Simulation summary

1. W2TiMoSe8 in Pmm2: PBE+rVV10L computed band gap 0.0 eV
2. HfTaTiVSi8 in Cm: PBEsol density 6.590 g/cm³, mean distance to the nearest neighbour 2.489 Å, lattice constant a 15.33 Å, lattice constant b 3.546 Å, lattice constant c 7.153 Å, β of the conventional cell 117.7 °